Simulation summary

At the DFT (PBEsol) level, TiCrN2 (space group Fd-3m) shows an electronic DOS in a window of about ±0.4 eV centered on the Fermi energy of 0.523 states/eV per atom, a spin polarization near the Fermi level of 19.13 %, a largest atomic spin magnetic moment of 1.965 μB and an energy per atom referenced to the P4/mmm atomic arrangement of 9.466 meV/atom. According to DFT (PBEsol), orthorhombic Co4GeSi (space group Pmc2_1) (FM spin arrangement) has an electronic DOS in a window of about ±0.4 eV centered on the Fermi energy of 1.078 states/eV per atom, a spin polarization near the Fermi level of -9.14 % and a largest atomic spin magnetic moment of 0.434 μB. According to DFT (PBEsol), La2NiAl8 (space group P4/mmm) (+3.38% shear strain between [001] and [110]) has an electronic DOS in a window of about ±0.4 eV centered on the Fermi energy of 0.395 states/eV per atom. At the r2SCAN meta-GGA level, WTi2VS8 (space group Cmm2) (+2.4% biaxial strain in the (001) plane) shows an electronic DOS in a window of about ±0.4 eV centered on the Fermi energy of 0.590 states/eV per atom, an energy relative to the unstrained structure of 12.28 meV/atom and a mean in-plane stress σ_∥ (positive = tensile) of 4.283 GPa. At the DFT (PBEsol) level, trigonal Al10MoW (space group P312) (pressure: 16 GPa) shows an electronic DOS in a window of about ±0.4 eV centered on the Fermi energy of 0.174 states/eV per atom. At the DFT (PBE) level, Hf3Ti5Si8 (space group Pm) (+1.5% biaxial strain in the (001) plane, other dimensions held) (remark: doubtful: the average over energy may be far from the value at the Fermi level itself, and can even change the other way) shows an electronic DOS in a window of about ±0.4 eV centered on the Fermi energy of 0.412 states/eV per atom. At the DFT (PBE) level, L12 Pt3Ni (space group Pm-3m) shows an electronic DOS in a window of about ±0.4 eV centered on the Fermi energy of 1.461 states/eV per atom and a largest atomic spin magnetic moment of 0.870 μB. According to PBE+D3(BJ), Ga2B4N5As (space group P3m1) (at 1 GPa) has an electronic DOS in a window of about ±0.4 eV centered on the Fermi energy of 0.189 states/eV per atom.